DFT (r2SCAN) run on Sr5Ga2Ge in I4/mcm, no. 140 finished: volume dependence of the magnetic moment, ∂ln m/∂ln V = -0.26, K = 28.1 GPa